Computed values

Q: What does HSE06 give for CsPbCl3 in Pnma?
A: The calculated band gap is 4.24 eV.

Task: estimate the r2SCAN+rVV10 result for UThSb4 in #99.
Answer: calculated band gap 0.00 eV

Q: What does r2SCAN give for ScCo2Sn3 in P-4m2?
A: The calculated band gap is 0.00 eV.

Task: estimate the HSE06 result for PbNbBF10 in #1.
Answer: calculated band gap 6.24 eV

Q: What does HSE06 give for zirconium(II) iodide (ZrI2) in #160?
A: The calculated band gap is 0.91 eV.
As measured, ZrI2 (α (β-MoTe2 type), P21/m) has a band gap of 0.1 eV (approximate, electrical).

Task: estimate the HSE06 result for KSnI3 in Pnma.
Answer: calculated band gap 1.49 eV

Task: estimate the r2SCAN result for rhodium orthovanadate (RhVO4) in #113.
Answer: calculated band gap 0.35 eV

Q: What does r2SCAN give for HfRb2CsF7 in #127?
A: The calculated band gap is 5.95 eV.